IrPTe (R3), temperature: 300 by Boltzmann equation in r²SCAN => lattice thermal conductivity (κxx + κyy + κzz)/3 at 300 K in r2SCAN 31.2 W m-1 K-1, r2SCAN BTE phonon thermal conductivity κph in the direction of poorest heat conduction at 300 K 30.69 W m-1 K-1, lattice thermal conductivity anisotropy ratio κ_max/κ_min at 300 K (BTE, r2SCAN) 1.05, average phonon linewidth-to-frequency ratio at 300 K from the Boltzmann transport equation with r2SCAN 0.19 %, Wigner coherence term as a fraction of the total lattice thermal conductivity at 300 K (r2SCAN, Boltzmann transport) 0.15 %
LaMoN3 (R3c), temperature: 300 by Boltzmann equation in r²SCAN => lattice thermal conductivity (κxx + κyy + κzz)/3 at 300 K in r2SCAN 5.27 W m-1 K-1, r2SCAN BTE phonon thermal conductivity κph in the direction of poorest heat conduction at 300 K 4.85 W m-1 K-1, lattice thermal conductivity anisotropy ratio κ_max/κ_min at 300 K (BTE, r2SCAN) 1.13, mode-averaged phonon linewidth normalized by frequency at 300 K with the r2SCAN meta-GGA 2.5 %, Wigner coherence term as a fraction of the total lattice thermal conductivity at 300 K (r2SCAN, Boltzmann transport) 8.93 %
RuSe2 (Pa-3), temperature: 300 by Boltzmann equation in r²SCAN => lattice thermal conductivity (κxx + κyy + κzz)/3 at 300 K in r2SCAN 22.3 W m-1 K-1, r2SCAN BTE phonon thermal conductivity κph in the direction of poorest heat conduction at 300 K 22.27 W m-1 K-1, lattice thermal conductivity anisotropy ratio κ_max/κ_min at 300 K (BTE, r2SCAN) 1.00, average phonon linewidth-to-frequency ratio at 300 K from the Boltzmann transport equation with r2SCAN 0.20 %, Wigner coherence term as a fraction of the total lattice thermal conductivity at 300 K (r2SCAN, Boltzmann transport) 1.00 %
Al2O3 (Cmc21), temperature: 300 by Boltzmann equation in r²SCAN => lattice thermal conductivity (κxx + κyy + κzz)/3 at 300 K in r2SCAN 31.2 W m-1 K-1, r2SCAN BTE phonon thermal conductivity κph in the direction of poorest heat conduction at 300 K 24.03 W m-1 K-1, lattice thermal conductivity anisotropy ratio κ_max/κ_min at 300 K (BTE, r2SCAN) 1.52, average phonon linewidth-to-frequency ratio at 300 K from the Boltzmann transport equation with r2SCAN 0.72 %, Wigner coherence term as a fraction of the total lattice thermal conductivity at 300 K (r2SCAN, Boltzmann transport) 1.05 %; vs experimental value: Al2O3 (trigonal, R-3c): thermal conductivity = 35 W/(m K)
Y5NbMo2O16 (P2/c), temperature: 300 by Boltzmann equation in r²SCAN => lattice thermal conductivity (κxx + κyy + κzz)/3 at 300 K in r2SCAN 2.28 W m-1 K-1, r2SCAN BTE phonon thermal conductivity κph in the direction of poorest heat conduction at 300 K 1.91 W m-1 K-1, lattice thermal conductivity anisotropy ratio κ_max/κ_min at 300 K (BTE, r2SCAN) 1.52, mode-averaged phonon linewidth normalized by frequency at 300 K with the r2SCAN meta-GGA 3.0 %, Wigner coherence term as a fraction of the total lattice thermal conductivity at 300 K (r2SCAN, Boltzmann transport) 32.10 %
Pt7I8Br6 (Cmce), temperature: 300 by Boltzmann equation in r²SCAN+rVV10 => lattice thermal conductivity (κxx + κyy + κzz)/3 at 300 K in r2SCAN 0.37 W m-1 K-1, r2SCAN BTE phonon thermal conductivity κph in the direction of poorest heat conduction at 300 K 0.33 W m-1 K-1, lattice thermal conductivity anisotropy ratio κ_max/κ_min at 300 K (BTE, r2SCAN) 1.21, average phonon linewidth-to-frequency ratio at 300 K from the Boltzmann transport equation with r2SCAN 2.09 %, Wigner coherence term as a fraction of the total lattice thermal conductivity at 300 K (r2SCAN, Boltzmann transport) 12.22 %
Al2SnTe (I-42d), temperature: 300 by Boltzmann equation in r²SCAN => lattice thermal conductivity (κxx + κyy + κzz)/3 at 300 K in r2SCAN 18.5 W m-1 K-1, r2SCAN BTE phonon thermal conductivity κph in the direction of poorest heat conduction at 300 K 16.76 W m-1 K-1, lattice thermal conductivity anisotropy ratio κ_max/κ_min at 300 K (BTE, r2SCAN) 1.16, average phonon linewidth-to-frequency ratio at 300 K from the Boltzmann transport equation with r2SCAN 0.70 %, Wigner coherence term as a fraction of the total lattice thermal conductivity at 300 K (r2SCAN, Boltzmann transport) 1.00 %
ZnNi2O3 (P-3m1), temperature: 300 by Boltzmann equation in r²SCAN (remark: without scattering by spins) => lattice thermal conductivity (κxx + κyy + κzz)/3 at 300 K in r2SCAN 13.4 W m-1 K-1, r2SCAN BTE phonon thermal conductivity κph in the direction of poorest heat conduction at 300 K 13.02 W m-1 K-1, lattice thermal conductivity anisotropy ratio κ_max/κ_min at 300 K (BTE, r2SCAN) 1.05
ZnGaON (R3m), temperature: 300 by Boltzmann equation in r²SCAN => lattice thermal conductivity (κxx + κyy + κzz)/3 at 300 K in r2SCAN 58.5 W m-1 K-1, r2SCAN BTE phonon thermal conductivity κph in the direction of poorest heat conduction at 300 K 54.56 W m-1 K-1, lattice thermal conductivity anisotropy ratio κ_max/κ_min at 300 K (BTE, r2SCAN) 1.11, average phonon linewidth-to-frequency ratio at 300 K from the Boltzmann transport equation with r2SCAN 0.80 %, Wigner coherence term as a fraction of the total lattice thermal conductivity at 300 K (r2SCAN, Boltzmann transport) 0.00 %
GaAl4As5 (I-4), temperature: 300 by Boltzmann equation in r²SCAN => lattice thermal conductivity (κxx + κyy + κzz)/3 at 300 K in r2SCAN 46.0 W m-1 K-1, r2SCAN BTE phonon thermal conductivity κph in the direction of poorest heat conduction at 300 K 44.26 W m-1 K-1, lattice thermal conductivity anisotropy ratio κ_max/κ_min at 300 K (BTE, r2SCAN) 1.06, average phonon linewidth-to-frequency ratio at 300 K from the Boltzmann transport equation with r2SCAN 0.31 %, Wigner coherence term as a fraction of the total lattice thermal conductivity at 300 K (r2SCAN, Boltzmann transport) 0.23 %
MgAlSiP3 (Cc), temperature: 300 by Boltzmann equation in r²SCAN => lattice thermal conductivity (κxx + κyy + κzz)/3 at 300 K in r2SCAN 29.0 W m-1 K-1, r2SCAN BTE phonon thermal conductivity κph in the direction of poorest heat conduction at 300 K 28.01 W m-1 K-1, lattice thermal conductivity anisotropy ratio κ_max/κ_min at 300 K (BTE, r2SCAN) 1.10, average phonon linewidth-to-frequency ratio at 300 K from the Boltzmann transport equation with r2SCAN 0.48 %, Wigner coherence term as a fraction of the total lattice thermal conductivity at 300 K (r2SCAN, Boltzmann transport) 0.94 %
HfTiSnO6 (P21/c), temperature: 300 by Boltzmann equation in r²SCAN => lattice thermal conductivity (κxx + κyy + κzz)/3 at 300 K in r2SCAN 5.37 W m-1 K-1, r2SCAN BTE phonon thermal conductivity κph in the direction of poorest heat conduction at 300 K 4.32 W m-1 K-1, lattice thermal conductivity anisotropy ratio κ_max/κ_min at 300 K (BTE, r2SCAN) 1.38, mode-averaged phonon linewidth normalized by frequency at 300 K with the r2SCAN meta-GGA 1.7 %, Wigner coherence term as a fraction of the total lattice thermal conductivity at 300 K (r2SCAN, Boltzmann transport) 10.00 %